Calculated properties

When Ti substituting for Al at the Σ7 (321)[-111] symmetric tilt grain boundary in CsCl-type NiAl (1.09 solute atoms per nm²) is calculated with GGA-PBEsol (remark: not checked against measurements), the lowest segregation energy relative to the same kind of site in bulk NiAl (negative if bound) is -0.28 eV.